Formula	System	Method	Remark	Si 2p3/2 XPS peak shift in binding energy, referenced to Si with 4 bonded I neighbours in SiI4 vapour [eV]
bare monoclinic-phase HfO2 (-111) substrate	Si atom (in I3Si; bonded to 3 I, and to O of the surface) of reacted SiI4 (split into I3Si (on Hf and O) and I (on Hf)), coverage 0.76 per nm²	PBEsol ΔSCF on r2SCAN+rVV10 geometries	not checked against measurements; other products may be lower	-0.74